Simulation summary

1. MoCoPt2 intermetallic in Pmm2, spins up-up-down-down: HSE06 (remark: doubtful) energy relative to the parallel start 5.628 meV per Co atom
2. CoPd intermetallic in R-3m, at 9 GPa: LDA orbital moment of the most magnetic element 0.108 μB
3. Ga2Al2P3Sb in Cm: GAM hole mass (harmonic mean over directions) 0.247 m_e
4. SnO2 (tin dioxide) in I-42d: PBEsol static permittivity 5.9; vs measured: SnO2 (cassiterite, P42/mnm): static permittivity 14 (natural mineral, dielectric-liquid separation method)